compound & case & method & remark & result \\
\hline
molybdenum vacancy close to the a-HfO₂/ML-MoS₂ interface & 3.0 Å from interface 1 on the monolayer MoS₂ side, 6-fold S-coordinated site & HSE06+D3(BJ) & one site in one model; the carrier is trapped on other atoms nearby; not converged with the cell's size; this method missed its lab check & effective correlation energy U (charge -2) 0.67 eV \\
N on O's site in amorphous Ga-Zn oxide (Ga:Zn = 5:1) & at an O site originally bonded to Ga at 1.84 Å, Ga at 1.88 Å, Ga at 1.90 Å & HSE06 (relaxed in HSE06) & a learned potential made the glass; not checked against measurements, and a related check on crystals missed; one site in one model & effective correlation energy U 0.54 eV \\